First-principles data

Calculations on Ba2RhCu3Sb4 (P-4m2) with DFT-r2SCAN yield an occupation n_5s per Sb atom of 1.7, an occupied Sb 5s band centre relative to E_F of -9.57 eV, an occupation n_5p per Sb atom of 4.0 and an occupied Sb 5p band centre relative to E_F of -3.13 eV.
Calculations on La2MgNi3Ge4 (P-4m2) with DFT-r2SCAN yield an occupation n_5d per La atom of 2.3, an occupied La 5d band centre relative to E_F of -2.66 eV, an occupation n_4f per La atom of 0.2, an occupied La 4f band centre relative to E_F of -1.69 eV, an occupation n_3d per Ni atom of 8.9 and an occupied Ni 3d band centre relative to E_F of -1.86 eV.
Calculations on LaCo2SnN (Cmcm) with DFT-r2SCAN yield an occupation n_5d per La atom of 2.0, an occupied La 5d band centre relative to E_F of -2.93 eV, an occupation n_4f per La atom of 0.2, an occupied La 4f band centre relative to E_F of -2.14 eV, an occupation n_3d per Co atom of 7.7 and an occupied Co 3d band centre relative to E_F of -2.25 eV.
With r2SCAN+rVV10, we obtain for C3H7ClFN (P2_1/c) an occupation n_3p per Cl atom of 5.7, a centre of gravity of the occupied Cl 3p states with respect to the top of the valence band of -0.44 eV, an occupation n_2p per F atom of 5.3 and a centre of gravity of the occupied F 2p states with respect to the top of the valence band of -4.77 eV.
With r2SCAN+rVV10, we obtain for Ag2TeS3 (Cmc21) an occupation n_4d per Ag atom of 9.8, a centre of gravity of the occupied Ag 4d states with respect to the top of the valence band of -3.19 eV, an occupation n_5s per Te atom of 1.8, a centre of gravity of the occupied Te 5s states with respect to the top of the valence band of -12.07 eV, an occupation n_5p per Te atom of 3.2 and an occupation n_3p per S atom of 4.7.
Calculations on K2CeSbSe4 (P2/m) with r2SCAN+rVV10 yield an occupation n_3p per K atom of 6.0, a centre of gravity of the occupied K 3p states with respect to the top of the valence band of -14.57 eV, an occupation n_5d per Ce atom of 1.8, an occupation n_4f per Ce atom of 1.2, a centre of gravity of the occupied Ce 4f states with respect to the top of the valence band of -0.22 eV and an occupation n_5s per Sb atom of 1.9.
Calculations on LiGa2NbO6 (C2/c) with DFT-r2SCAN yield an occupation n_2p per O atom of 4.9 and a centre of gravity of the occupied O 2p states with respect to the top of the valence band of -2.19 eV.
With r2SCAN+rVV10, we obtain for C14H28Al4B2Br14N4 (P-1) an occupation n_2p per B atom of 2.2, a centre of gravity of the occupied B 2p states with respect to the top of the valence band of -4.87 eV, an occupation n_2p per C atom of 2.9, a centre of gravity of the occupied C 2p states with respect to the top of the valence band of -4.98 eV, an occupation n_4p per Br atom of 5.4 and a centre of gravity of the occupied Br 4p states with respect to the top of the valence band of -1.86 eV.
Calculations on AgCuHgSiS4 (I-4) with DFT-r2SCAN yield an occupation n_3p per Si atom of 2.2, an occupation n_3p per S atom of 4.8 and a centre of gravity of the occupied S 3p states with respect to the top of the valence band of -3.73 eV.
Calculations on NbPtZn (Immm) with DFT-r2SCAN yield an occupation n_4d per Nb atom of 4.5, an occupied Nb 4d band centre relative to E_F of -2.72 eV, an occupation n_5d per Pt atom of 9.0, an occupied Pt 5d band centre relative to E_F of -4.07 eV, an occupation n_3d per Zn atom of 9.9 and an occupied Zn 3d band centre relative to E_F of -7.78 eV.
With DFT-r2SCAN, we obtain for PrPdSn (P-62m) an occupation n_5p per Sn atom of 2.8 and an occupied Sn 5p band centre relative to E_F of -2.67 eV.
With DFT-r2SCAN, we obtain for Y2MnAgC (P4/mmm) an occupation n_2p per C atom of 3.5 and an occupied C 2p band centre relative to E_F of -2.76 eV.